ωB97M-V/SMD//B3LYP-D4 run on oxidation of the Si–Ge bond in the SiGe cluster model Si(GeH3)2F-GeH3 by H2O2 in aqueous solution, stepwise oxidation mechanism, 3 additional explicit waters, etchant concentration 1 mol/L (remark: this method missed its lab check; ωB97M-V's barriers for Ge and SiGe are far above those from measured etch rates) finished: Gibbs energy of activation at 25 °C taken as the largest increase from the reactants or any preceding minimum = 89.3 kJ mol⁻¹, log₁₀(k_TST/s⁻¹) per bond (25 °C, [etchant] = 1 M) = -2.8, log_10 of the second-order transition-state theory rate constant per bond in M⁻¹ s⁻¹ (25 °C, dilute limit) = -2.8
PBE0-D3(BJ)/SMD//B3LYP-D4 run on acid hydrolysis of the Si–F bond in Si(SiH3)3–F (a cluster model of halogen-etched silicon) by H3O⁺ in aqueous solution, no further explicit waters, etchant at 1 mol/L, direct path with no adduct (remark: this method missed its lab check; with so few waters the separated reactants lie too high, so the etchant seems too reactive) finished: Gibbs energy of activation at 25 °C taken as the largest increase from the reactants or any preceding minimum = 180.7 kJ mol⁻¹, log₁₀(k_TST/s⁻¹) per bond (25 °C, [etchant] = 1 M) = -18.9
ωB97M-V/SMD//B3LYP-D4 run on the aqueous cleavage of the B-O bond of [B(OH)F2-OSiH3]⁻ (a cluster model of borosilicate glass) by OH⁻, 3 further explicit waters, etchant at 1 mol/L, dissociative path (remark: this method missed its lab check; continuum solvation is poor at so high a charge) finished: Gibbs energy of activation at 25 °C taken as the largest increase from the reactants or any preceding minimum = 92.0 kJ mol⁻¹, log₁₀(k_TST/s⁻¹) per bond (25 °C, [etchant] = 1 M) = -3.3, log_10 of the second-order transition-state theory rate constant per bond in M⁻¹ s⁻¹ (25 °C, dilute limit) = -3.3
PBE0-D3(BJ)/SMD//B3LYP-D4 run on the aqueous cleavage of the Si-F bond of Si(OSiH3)(OH)2-F (a cluster model of fluorinated SiO2) by OH⁻, 3 further explicit waters, etchant at 1 mol/L, associative path (remark: this method missed its lab check) finished: Gibbs energy of activation at 25 °C taken as the largest increase from the reactants or any preceding minimum = 53.7 kJ mol⁻¹, log₁₀(k_TST/s⁻¹) per bond (25 °C, [etchant] = 1 M) = 3.4
PBE0-D3(BJ)/SMD//B3LYP-D4 run on H3PO4 attack in water that cleaves the Si–O bond of SiF3-OAs(OH)2 (a molecular model of arsenic-doped oxide), extra explicit waters: 3, etchant: 1 M, mechanism: associative (remark: this method missed its lab check) finished: Gibbs energy of activation at 25 °C taken as the largest increase from the reactants or any preceding minimum = 44.6 kJ mol⁻¹, log₁₀(k_TST/s⁻¹) per bond (25 °C, [etchant] = 1 M) = 5.0
PBE0-D3(BJ)/SMD//B3LYP-D4 run on Si–C bond-breaking reaction of Si(OH)3-CH2SiH3 (a cluster modeling SiC or SiCO) with F⁻ in water, extra explicit waters: 4, etchant: 1 M, mechanism: associative (remark: this method missed its lab check) finished: Gibbs energy of activation at 25 °C taken as the largest increase from the reactants or any preceding minimum = 135.6 kJ mol⁻¹, log₁₀(k_TST/s⁻¹) per bond (25 °C, [etchant] = 1 M) = -11.0
ωB97M-V/C-PCM//B3LYP-D4 run on Si-H bond oxidation by ClO⁻ in water (Si cluster model SiH(SiH3)2-H), stepwise oxidation mechanism, 3 additional explicit waters, etchant concentration 1 mol/L (remark: this method missed its lab check) finished: Gibbs energy of activation at 25 °C taken as the largest increase from the reactants or any preceding minimum = 93.4 kJ mol⁻¹, log₁₀(k_TST/s⁻¹) per bond (25 °C, [etchant] = 1 M) = -3.6
PBE0-D3(BJ)/SMD//B3LYP-D4 run on reaction Si(GeH3)2(OH)-H + F⁻ (Si-H cleavage, aqueous, SiGe cluster model), 3 added explicit waters, c(etchant) = 1 mol/L, associative path instead of the lowest path located (remark: this method missed its lab check) finished: Gibbs energy of activation at 25 °C taken as the largest increase from the reactants or any preceding minimum = 84.0 kJ mol⁻¹
r2SCAN-D4/SMD//B3LYP-D4 run on Al-O cleavage by aqueous HO2⁻ (O-O bond preserved) in an Al(OH)2(H2O)-OAl(OH)2(H2O) cluster representing Al2O3, plus 3 explicit H2O, etchant conc. 1 M, route beginning with attachment of the incoming group to the metal (remark: this method missed its lab check; the metal has fewer neighbors than in many solids, so may react far more easily than its film; the metal may hold too few waters; ωB97M-V's barriers on metals are below measured ones; forms with a further bridge, which can be much lower, were left out) finished: Gibbs energy of activation at 25 °C taken as the largest increase from the reactants or any preceding minimum = 46.6 kJ mol⁻¹, log₁₀(k_TST/s⁻¹) per bond (25 °C, [etchant] = 1 M) = 4.6
ωB97M-V/C-PCM//B3LYP-D4 run on the aqueous cleavage of the Si-Si bond of Si(OH)2-Si on an edge of a ten-atom cage cut from silicon and capped with H, as on a (100) face (a cluster model of silicon) by HF2⁻, 3 further explicit waters, etchant at 1 mol/L, associative path (remark: this method missed its lab check) finished: Gibbs energy of activation at 25 °C taken as the largest increase from the reactants or any preceding minimum = 51.2 kJ mol⁻¹, log₁₀(k_TST/s⁻¹) per bond (25 °C, [etchant] = 1 M) = 3.8
ωB97M-V/SMD//B3LYP-D4 run on the aqueous cleavage of the Si-O bond of Si(CH3)2(OH)-OSi(OH)3 (a cluster model of a low-k organosilicate) by water, 3 further explicit waters, in pure water, a second alternative to the lowest path found, associative path (remark: this method missed its lab check) finished: Gibbs energy of activation at 25 °C taken as the largest increase from the reactants or any preceding minimum = 140.2 kJ mol⁻¹
ωB97M-V/C-PCM//B3LYP-D4 run on the aqueous cleavage of the Si-O bond of SiH2(OSiH3)-OSiH3 (a cluster model of hydrogen silsesquioxane) by HF, 3 further explicit waters, etchant at 1 mol/L, associative path (remark: this method missed its lab check) finished: Gibbs energy of activation at 25 °C taken as the largest increase from the reactants or any preceding minimum = 63.1 kJ mol⁻¹, log₁₀(k_TST/s⁻¹) per bond (25 °C, [etchant] = 1 M) = 1.7